rhombohedral Na₄BaO₃ (R-3), element: Na, temperature: 600, vacancies: 2 / PET-MAD corrected by r2SCAN, by classical dynamics (remark: the mean slope of a curved Arrhenius plot) / Na diffusion activation energy Ea (2% of Na sites vacant, MD with a DFT-corrected MLIP): 0.32 eV